DFT results

Calculations on NbWC$_{2}$ [Imm2] with RPA@r2SCAN yield an enthalpy of mixing ΔH$_{mix}$ from the P$\bar{6}$m2 end members WC and NbC of 14.65 meV per atom.